Simulation summary

| crystal | symmetry | theory | shear modulus [GPa] | Young's modulus [GPa] |
|---|---|---|---|---|
| AuPtNb6 | Pm-3, #200 | r²SCAN | 81 | 215 |